First-principles data

formula	space group	system	method	remark	oxygen-17 hyperfine interaction tensor eigenvalue closest to zero [MHz]	¹⁷O principal hyperfine coupling constant (middle by magnitude) [MHz]	principal component of A(¹⁷O) with the largest absolute value [MHz]	core contribution to the ¹⁷O Fermi contact term [MHz]
m-HfO$_2$	-	W$_{\mathrm{Hf}}$–Lu$_{\mathrm{Hf}}$ complex, charge 0, spin 1/2, about C1 symmetry, nucleus: O with 1 W at 2.12 Å and 3 Hf at 2.17 to 2.27 Å, 2.12 Å from the atom with the most spin	HSE	-	3.84	5.38	-10.2	2.27
monoclinic ZrO2	P21/c	Cl on O's site next to N on O's site, charge -1, spin 1/2, on the O site with 4 Zr at a mean 2.21 Å and the O site with 3 Zr at a mean 2.09 Å, about C1 symmetry, nucleus: O with 4 Zr at 2.15 to 2.28 Å, 3.75 Å from the atom with the most spin	HSE	-	1.65	1.81	-5.49	1.53
HfZrO$_4$	Pc	Ta$_{\mathrm{Hf}}$–N$_{\mathrm{O}}$ complex, polar orthorhombic phase, Hf and Zr in alternate (001) planes, charge +1, spin 1/2, on the O site with 2 Hf and 1 Zr at a mean 2.11 Å, about C1 symmetry, nucleus: O with 2 Hf at 2.03 to 2.16 Å and 1 Zr at 2.15 Å, 2.68 Å from the atom with the most spin	HSE	this charge is never the stable one	-5.71	-5.75	-25.4	5.26